First-principles data

According to r2SCAN, ReRu₂ (P6₃/mmc) has a density of states within about 0.2 eV of the Fermi level of 0.714 states/eV per atom, a Drude plasma energy (mean over directions) of 7.197 eV, a Drude plasma energy (in the basal plane) of 7.394 eV, a Drude plasma energy (along c) of 6.785 eV, a resistivity times mean free path, ρλ (mean over directions) of 6.287 10⁻¹⁶ Ω m² and a resistivity times mean free path, ρλ (in the basal plane) of 6.033 10⁻¹⁶ Ω m².
At the r2SCAN level, SrZnPdGe₂ (I-4m2) (keeping the SrMgPdGe₂ lattice) shows a density of states within about 0.2 eV of the Fermi level of 0.361 states/eV per atom, a Drude plasma energy (mean over directions) of 4.653 eV, a Drude plasma energy (in the basal plane) of 4.638 eV, a Drude plasma energy (along c) of 4.682 eV, a resistivity times mean free path, ρλ (mean over directions) of 16.78 10⁻¹⁶ Ω m² and a resistivity times mean free path, ρλ (in the basal plane) of 17.34 10⁻¹⁶ Ω m².
According to PBEsol, TiSi₃C₄ (Amm2) (remark: doubtful) has a hole mass (harmonic mean over directions) of 1.313 m_e.
According to rVV10, orthorhombic CuGeO₃ (Pmma) (+1% (001) biaxial strain) (remark: not the ground state) has a net magnetic moment of 0.20 μB/atom.
At the HSE12s level, Cd2Hg3S3Se2 (Imm2) (+2.4% biaxial strain in the (001) plane) shows a volume of 27.4 Å³/atom.
At the LDA level, TiNbVBi (I4/mmm) shows a density of states within about 0.2 eV of the Fermi level of 0.814 states/eV per atom.
According to HSE06, ScV₃B₈ (P6/mmm) (remark: doubtful: it includes the strain energy of another functional's geometry) has a formation energy of -0.86 eV/atom.
At the r2SCAN level, HfTi₂Al₄ (I4/mmm) shows a phonon-limited resistivity at 300 K of 29.8 μΩ cm.